La2Pt3As (Fmmm), As-site Bi, 1 in every 6 substituted by r2SCAN => density of electronic states g(E) within roughly 0.4 eV on either side of the Fermi level 0.442 states/eV per atom